Within rev-vdW-DF2, the reaction Al(CH3)2* + MoO2Cl2* → Al(CH3)2Cl* + MoO2Cl* on Mo(111) (remark: this method missed its lab check; a lower minimum lies just before the saddle; the top lies below the separated reactants or products) is found to have an activation energy relative to the separately adsorbed reactants of -0.04 eV.
the surface step CH3CH2C(O)CHCCHCHCH* + O* → CH3CHC(O)CHCCHCHCH* + OH* on the (0001) face of ruthenium was studied in RPBE//rev-vdW-DF2 (remark: the barrier may be too low, as DFT didn't follow the whole path), where its activation energy relative to the separately adsorbed reactants equals 1.08 eV.